Simulation summary

According to GGA-PBE, wurtzite SiGe (uniaxial ε_[1-100] = +2%, ε⊥ = 0) has a strain-induced change in total energy of 4.188 meV/atom and a σ_uniaxial (tensile > 0) of 3.014 GPa. At the GFN1-xTB (tight binding) level, cubic SnGe in #216 shows a GH of 22.37 GPa, a Hill Young's modulus EH of 60.20 GPa, a total energy with respect to the P-3m1 structure of -87.56 meV/atom, an isotropic Poisson ratio (VRH) of 0.345, an estimated Vickers hardness (empirical correlation) of 3.378 GPa and a longitudinal sound speed in the polycrystalline material of 4.107 km/s. At the PET-MAD-S 1.6 (machine-learned potential) level, monoclinic BiGa3N4 in #6 (remark: without LO-TO splitting) shows an ω_max(Γ) of 697 cm^-1. According to GGA-PBE, orthorhombic IrNiSi2 in #25 has an E_form of -0.50 eV per atom.